At the HSE06 level, the Sn_Ga–V_Ga complex in indium gallium zinc oxide (P2/m) (ordered arrangement of the alloy atoms) shows a metastable (0/-) defect level above the top of the valence band of 1.07 eV, a metastable (0/-) defect level below the bottom of the conduction band of 1.91 eV, a metastable (-/2-) defect level above the top of the valence band of 1.28 eV and a metastable (-/2-) defect level below the bottom of the conduction band of 1.70 eV.
At the r2SCAN level, the (101̄0) surface of alpha-IrSn₄ (terminated by Sn over Ir and, on the other side, terminated by Sn over Sn and IrSn₂) shows a mean surface energy γ of 0.84 J/m2 and an isotropic part of the mean tensile surface stress of 0.7 N/m.